Computed values

harmonic transition-state theory on rev-vdW-DF2 gives the reaction MoH2Cp2* → MoH2(Cp)* + (Cp)* on Mo(321) precovered with 10.8 H per nm² (1.67 nm² cell) (remark: this method missed its lab check on clean surfaces' barriers; may be too fast, as any rise to the separated fragments isn't counted) a log10 of the reactive uptake coefficient at 300 °C, excluding site blocking by the layer of 0.0. harmonic transition-state theory on rev-vdW-DF2 predicts that HCHO(ads) → CH2(ads) + O(ads) on MeCp-covered Ru(0001) (1.9 MeCp/nm²) (A = 1.59 nm²) (remark: this method missed its lab check on clean surfaces' barriers; any barrier to entering the layer is left out) has a log10 of the reactive uptake coefficient at 300 °C, excluding site blocking by the layer of 0.0. harmonic transition-state theory on RPBE//rev-vdW-DF2 gives HCl* → Cl* + H* bond scission on Al-terminated Al3Ta (110) pre-covered with 8.6 Cl nm⁻² (A = 1.4 nm²) (remark: the layer has a lower arrangement that the search missed; the surface itself rearranges; may include a further rebuilding of the surface) a log10 of the reactive uptake coefficient at 300 °C, excluding site blocking by the layer of -12.8. harmonic transition-state theory on RPBE//rev-vdW-DF2 gives the reaction N2H4* → 2 NH2* on Rh(111) precovered with 1.3 hfac per nm² (1.57 nm² cell, hfac: hexafluoroacetylacetonate) (remark: any barrier to entering the layer is left out) a log10 of the reactive uptake coefficient at 300 °C, excluding site blocking by the layer of -0.1. harmonic transition-state theory on optB88-vdW//rev-vdW-DF2 predicts that the dissociation of adsorbed AlCl3 into adsorbed AlCl2 and Cl on the F-covered, Al-terminated Al3Ti(110) surface (15.0 F nm⁻²) (A = 1.4 nm²) (remark: the same calculation in rev-vdW-DF2 missed its lab check on clean surfaces' barriers; the saddle has no imaginary mode on a rigid slab; the surface itself rearranges; counts from the reactant's rearranged layer; may include a further rebuilding of the surface; any barrier to entering the layer is left out; may be too fast, as any rise to the separated fragments isn't counted) has a log10 of the reactive uptake coefficient at 300 °C, excluding site blocking by the layer of 0.0. harmonic transition-state theory on r²SCAN+rVV10//rev-vdW-DF2 gives HCOOH(ads) → COOH(ads) + H(ads) on Ir(211) at a F precoverage of 12.8 nm⁻² (A = 1.09 nm²) (remark: the same calculation in rev-vdW-DF2 missed its lab check on clean surfaces' barriers; the layer rearranges into a higher form than its reference, and a lower one may exist; any barrier to entering the layer is left out) a log10 of the reactive uptake coefficient at 300 °C, excluding site blocking by the layer of -2.2. harmonic transition-state theory on RPBE//rev-vdW-DF2 predicts that the reaction Co(CH2CHCH2)(CO)3* → Co(CH2CHCH2)(CO)2* + CO* on Co/Si-terminated CoSi(100) precovered with 6.4 Cl per nm² (A = 1.56 nm²) (remark: the barrier may be too high, as the path starts above the reactants' lowest state; the saddle has no imaginary mode on a rigid slab; the surface itself rearranges; the layer rearranges into a higher form than its reference, and a lower one may exist; may be too fast, as any rise to the separated fragments isn't counted) has a log10 of the reactive uptake coefficient at 300 °C, excluding site blocking by the layer of -37.3. harmonic transition-state theory on RPBE//rev-vdW-DF2 predicts that chlorine transfer to the surface (SiH2Cl2* → SiH2Cl* + Cl*) on Si-terminated C54-TiSi2(111) with an initial F adatom density of 15.4 nm⁻² (A = 1.36 nm²) (remark: the layer has a lower arrangement that the search missed; the surface itself rearranges; counts from the reactant's rearranged layer; may include a further rebuilding of the surface) has a log10 of the reactive uptake coefficient at 300 °C, excluding site blocking by the layer of -30.8.